At the DFT (r2SCAN) level, monoclinic Hg2ZnSeTe2 (0 1 0) (space group Cm) (4.4 Å film) shows a mean NN distance of 2.541 Å, a slab thickness d between the centres of the outermost atoms of 2.873 Å and a smallest interatomic separation of 2.400 Å.